Computed values

amorphous In-Ga-Zn-O (In:Ga:Zn = 2:1:1), defect-free, quenched sample 8 by r²SCAN ΔSCF (remark: such values missed their lab check; a learned potential made the glass) -> change in the average core-level separation E_b(O 1s) − E_b(In 3d) compared with the In2O3 crystal 0.07 eV, change in the average O 1s − Ga 2p binding energy difference relative to crystalline β-Ga2O3 -0.45 eV, change in the average core-level separation E_b(O 1s) − E_b(Zn 2p) compared with the ZnO crystal -0.55 eV
In-Zn-O in the amorphous phase (In:Zn at. ratio 2:1), defect-free, quenched sample 4 by r²SCAN ΔSCF (remark: such values missed their lab check; a learned potential made the glass) -> change in the average core-level separation E_b(O 1s) − E_b(In 3d) compared with the In2O3 crystal -0.18 eV, change in the average core-level separation E_b(O 1s) − E_b(Zn 2p) compared with the ZnO crystal -0.56 eV
In-Zn-O in the amorphous phase (In:Zn at. ratio 1:3), defect-free, quenched sample 7 by LAK ΔSCF on r²SCAN geometries (remark: such values missed their lab check; a learned potential made the glass) -> change in the average core-level separation E_b(O 1s) − E_b(In 3d) compared with the In2O3 crystal -0.03 eV, change in the average core-level separation E_b(O 1s) − E_b(Zn 2p) compared with the ZnO crystal -0.50 eV
amorphous In-Ga-Zn-O (In:Ga:Zn = 2:3:1), defect-free, quenched sample 7 by HSE06 ΔSCF on r²SCAN geometries (remark: such values missed their lab check; a learned potential made the glass) -> change in the average core-level separation E_b(O 1s) − E_b(In 3d) compared with the In2O3 crystal 0.08 eV, change in the average O 1s − Ga 2p binding energy difference relative to crystalline β-Ga2O3 -0.26 eV, change in the average core-level separation E_b(O 1s) − E_b(Zn 2p) compared with the ZnO crystal -0.22 eV